## beta-N<sub>4</sub>Si<sub>3</sub>, C-on-N substitution paired with a Mg-on-Si substitution, q = -1, N site (3 × Si, 1.73 Å)
DFT-r2SCAN results
net Bader charge of one nitrogen atom located 2.2 Å from the center of the defect, for the lower-valued of 2 kinds of site there: -2.28 e
partial charge q from Bader analysis of one N atom 2.2 Å away from the defect center, the higher in signed value of 2 types there: -1.92 e
2-atom average of the Si net atomic charge (Bader) at 2.3 Å from the defect center: 3.00 e
QTAIM charge of a single N atom 2.4 Å away from the defect centre: -2.29 e
QTAIM charge of a single Si atom 2.7 Å away from the defect centre: 3.05 e
QTAIM charge of a single N atom 2.7 Å away from the defect centre: -2.29 e